Computed values

Task: estimate the r2SCAN, initial state alone result for Ru3O8 (P2_1/c) (element: O).
Answer: site-averaged O 1s BE (initial-state approximation) 528.87 eV and range of initial-state O 1s binding energies across sites 0.43 eV